Simulation summary

Compound	Case	Functional	Ionisation energy [eV]
tetragonal lanthanum oxychloride	(100)-oriented surface, thickness t = 6.2 Å	GGA-PBE	5.46
CuPt-ordered In0.5Ga0.5As	(11-20)-oriented surface, thickness t = 8.3 Å	GGA-PBE	4.82